First-principles data

At the DFT-PBE level, a 2D form of Pt1 S4 Se2 Sn2 (both in-plane lattice constants changed by +1.6%) shows an E_vac − E_CBM of 4.84 eV. At the DFT-PBE level, a 2D form of Te2 V1 shows an E_vac − E_CBM of 4.86 eV. According to HSE06@PBE, a 2D form of Bi1 S3 Sb1 has an E_vac − E_CBM of 4.92 eV. According to DFT-PBEsol, a 2D form of Ge1 Sb1 Sc1 Te4 (remark: doubtful) has an E_vac − E_CBM of 3.49 eV. At the PBE0@PBE level, a 2D form of Ga1 Se1 shows an E_vac − E_CBM of 3.37 eV. According to DFT-PBEsol, a 2D form of Sb2 Se1 Te2 (both in-plane lattice constants changed by -3%) (remark: doubtful) has an E_vac − E_CBM of 3.73 eV. At the DFT (LDA) level, a 2D form of S2 Zr1 (both in-plane lattice constants changed by -1.5%) shows an E_vac − E_CBM of 5.61 eV. According to HSEsol, a sheet of BiGe2SbS5 (+1.5% biaxial strain in its plane) (remark: doubtful) has an E_vac − E_CBM of 5.15 eV. According to HSE06@PBE, a 2D form of ordered InSe0.5S0.5 (both in-plane lattice constants changed by +2.4%) (remark: doubtful) has an E_vac − E_CBM of 4.52 eV. At the RPBE level, a sheet of GeSb2Se4 (-2% uniaxial strain in its plane, at right angles to a shortest lattice vector) (remark: doubtful) shows an E_vac − E_CBM of 4.50 eV. According to PBE0@PBE, a 2D form of ordered BiPSe0.5TeS1.5 (remark: doubtful) has an E_vac − E_CBM of 4.01 eV. According to MS2, a 2D form of S1 Se1 Sn1 (remark: doubtful) has an E_vac − E_CBM of 5.23 eV. According to DFT-PBE, a 2D form of Te2 W1 (+1.6% in-plane uniaxial strain perpendicular to the shortest lattice vector) has an E_vac − E_CBM of 3.79 eV. According to revTPSS, a sheet of InBiSTe2 (remark: doubtful) has an E_vac − E_CBM of 5.36 eV. According to DFT-PBE, a 2D form of Bi3 S6 Sb1 (remark: doubtful) has an E_vac − E_CBM of 5.38 eV. According to DFT-PBE, a sheet of BiSbTe3 has an E_vac − E_CBM of 4.43 eV. At the AM05 level, a 2D form of In1 S1 (+2.4% uniaxial strain along the shortest lattice vector, other dimensions fixed) shows an E_vac − E_CBM of 4.55 eV. At the revPBE level, a 2D form of Ge1 S4 Sb2 (remark: doubtful) shows an E_vac − E_CBM of 6.02 eV. According to PBE0, a 2D form of Ga1 S1 (both in-plane lattice constants changed by +3.6%) has an E_vac − E_CBM of 4.03 eV. According to PBE+D3(BJ), a 2D form of Bi1 Sb3 Se3 Te3 (+3% in-plane uniaxial strain perpendicular to the shortest lattice vector) (remark: doubtful) has an E_vac − E_CBM of 4.94 eV. At the PBEsol+SOC level, a sheet of MoSTe (remark: doubtful) shows an E_vac − E_CBM of 4.81 eV. According to DFT-PBEsol, a sheet of SnPt2Te6 has an E_vac − E_CBM of 4.37 eV. At the DFT-r2SCAN level, a 2D form of Pt1 Se4 Sn1 shows an E_vac − E_CBM of 4.74 eV. At the HSE06@PBE level, a 2D form of I2 Pb1 shows an E_vac − E_CBM of 3.54 eV.